At the r²SCAN on r²SCAN+rVV10 geometries level, a Cl atom (bonded to Ti of the surface; one of 2 alike) of intact adsorbed SOCl2 on pristine TiN(100) (adsorbed at a surface density of 0.86 × 10¹⁴ per cm²) (remark: partly dissociated, with a bond stretched by over 18%; at best metastable, as a reacted form is lower) shows an atoms-in-molecules (AIM) charge on Cl in the ground state of -0.56 e, a Bader charge on Cl in the core-hole state, including the charge of the hole of -0.01 e and a number of electrons gained by the adsorbate on core-hole formation from Bader analysis, which overestimates the charge transfer of 0.65.
According to r²SCAN on r²SCAN+rVV10 geometries, a Cl atom (in Cl3Ge; bonded to Ge) of reacted GeCl4 (split into Cl3Ge (on O and Zr) and Cl (on Zr)) on ZrO₂(1̄11) (monoclinic, clean surface) (adsorbed at a surface density of 0.75 × 10¹⁴ per cm²) (remark: other products may be lower) has an atoms-in-molecules (AIM) charge on Cl in the ground state of -0.47 e, a Bader charge on Cl in the core-hole state, including the charge of the hole of 0.17 e and a number of electrons gained by the adsorbate on core-hole formation from Bader analysis, which overestimates the charge transfer of 0.23.
At the r²SCAN on r²SCAN+rVV10 geometries level, a Cl atom (in ClMoO2; bonded to Mo) of the adsorbed product of the step C-H* + MoO2Cl2 → C-MoO2Cl* + HCl on fully H-terminated diamond(111), one H per top-layer C (adsorbed at a surface density of 1.14 × 10¹⁴ per cm²) (remark: the product may have lower forms) shows an atoms-in-molecules (AIM) charge on Cl in the ground state of -0.53 e.
At the r²SCAN on r²SCAN+rVV10 geometries level, a Cl atom (bonded to Si; one of 2 alike) of intact adsorbed SiMeCl3 on Ir(111)-(2×2) with 0.25 ML of O in fcc sites (adsorbed at a surface density of 0.98 × 10¹⁴ per cm²) (remark: at best metastable, as a reacted form is lower; the hole is probably overscreened in this small cell; a charge-transfer final state, so the main line may lie higher) shows a Bader charge on Cl in the core-hole state, including the charge of the hole of -0.07 e and a number of electrons gained by the adsorbate on core-hole formation from Bader analysis, which overestimates the charge transfer of 0.45.
According to r²SCAN on r²SCAN+rVV10 geometries, a Cl atom (bonded to S; accepting an H bond from O; one of 2 alike) of intact adsorbed SOCl2 on amorphous HfO₂ with 6.7 OH groups/nm² (adsorbed at a surface density of 0.84 × 10¹⁴ per cm²) (remark: one small patch, and a learned potential made the glass; at best metastable, as a reacted form is lower) has an atoms-in-molecules (AIM) charge on Cl in the ground state of -0.32 e and a range of initial-state Cl 2p3/2 core-level shifts among like atoms (max − min) of 0.17 eV.
At the r²SCAN on r²SCAN+rVV10 geometries level, a Cl atom (in C6H18BiClSbSi2; bonded to Bi; accepting an H bond from O) of the adsorbed product of the step O-BiCl2* + Sb(SiMe3)3 → O-BiCl(Sb(SiMe3)2)* + SiMe3Cl (earlier: BiCl3 binds at O-H and loses Cl as HCl) on α-cristobalite SiO2(101) with 4.9 single silanols per nm² (coverage 0.61 per nm²) (remark: the product may have lower forms; less sure, as electrons probably drifted into a level that the hole pulls down) shows a Bader charge on Cl in the core-hole state, including the charge of the hole of 0.05 e and a number of electrons gained by the adsorbate on core-hole formation from Bader analysis, which overestimates the charge transfer of 0.14.
At the r²SCAN on r²SCAN+rVV10 geometries level, a Cl atom (bonded to 3 Co of the surface; one of 2 alike) of reacted AlMeCl2 (split into CH3Al (on Co) and 2 × Cl (on Co)) on bare Co(0001) (coverage 1.19 per nm²) (remark: other products may be lower) shows an atoms-in-molecules (AIM) charge on Cl in the ground state of -0.56 e, a Bader charge on Cl in the core-hole state, including the charge of the hole of -0.05 e and a number of electrons gained by the adsorbate on core-hole formation from Bader analysis, which overestimates the charge transfer of 0.55.
At the r²SCAN on r²SCAN+rVV10 geometries level, a Cl atom (bonded to Ge of the surface; accepting an H bond from O) of reacted ZrCl4 (split into Cl3HOZr (with OH from the slab, on O) and Cl (on Ge)) on Ge(100)-(2×1), with one OH and one H on each dimer, and every OH on the same side of the row (coverage 0.78 per nm²) (remark: other products may be lower) shows an atoms-in-molecules (AIM) charge on Cl in the ground state of -0.55 e, a Bader charge on Cl in the core-hole state, including the charge of the hole of 0.07 e and a number of electrons gained by the adsorbate on core-hole formation from Bader analysis, which overestimates the charge transfer of 0.30.
According to r²SCAN on r²SCAN+rVV10 geometries, a Cl atom (bonded to Mo, and to Rh of the surface; one of 2 alike) of intact adsorbed MoOCl4 on bare Rh(111) (coverage 1.01 per nm²) (remark: at best metastable, as a reacted form is lower) has an atoms-in-molecules (AIM) charge on Cl in the ground state of -0.48 e, a Bader charge on Cl in the core-hole state, including the charge of the hole of -0.01 e and a number of electrons gained by the adsorbate on core-hole formation from Bader analysis, which overestimates the charge transfer of 0.70.
At the DFT (r2SCAN) level, the Clᵢ defect in MoP [P6̄m2] (lowest-energy site, Cl coordinated by 3 Mo and 6 P) shows a Bader charge on Cl of -0.68 e and a chlorine atomic volume V from Bader partitioning of 12.1 Å³.
According to DFT (r2SCAN), a single Cl atom inserted into amorphous W₂C (in one cell, at the highest saddle of the easiest endless path, with nearby atoms W 2.26, W 2.32, W 2.36, W 2.43, C 2.58 Å away) (remark: a learned potential made the glass) has a Bader charge on Cl of -0.78 e, an approximate volume change per added Cl atom of 20.3 Å³ and a largest displacement of any host atom (here C) of 2.14 Å.
According to DFT (r2SCAN), migration of the Cl interstitial in Ti₂CN [I4₁/amd] (at rest Cl takes a site of C and pushes that atom out, at the highest saddle for diffusion in three dimensions, Cl next to 2 N and 4 Ti and 2 C, host N displaced off the lattice sites) has a Bader charge on Cl of -0.53 e and a chlorine atomic volume V from Bader partitioning of 12.1 Å³.
According to r²SCAN on r²SCAN+rVV10 geometries, a Cl atom (bonded to O and Zn of the surface; accepting an H bond from O) of reacted Cl2 (split into Cl (on Zn) and Cl (on O and Zn)) on hydroxylated wurtzite ZnO(0001), with 5.6 bridging OH per nm² (coverage 0.92 per nm²) (remark: the slab has an unscreened polarization field; other products may be lower) has an atoms-in-molecules (AIM) charge on Cl in the ground state of 0.10 e.
At the r²SCAN on r²SCAN+rVV10 geometries level, a Cl atom (bonded to Si of the surface) of reacted ClF3 (split into Cl (on Si) and 3 × F (on Si)) on (2×1)-reconstructed Si₀.₅Ge₀.₅(100) with each dimer atom capped by a single Cl (adsorbed at a surface density of 0.82 × 10¹⁴ per cm²) (remark: one random arrangement of the alloy; other products may be lower) shows an atoms-in-molecules (AIM) charge on Cl in the ground state of -0.72 e, a Bader charge on Cl in the core-hole state, including the charge of the hole of 0.01 e and a number of electrons gained by the adsorbate on core-hole formation from Bader analysis, which overestimates the charge transfer of 0.26.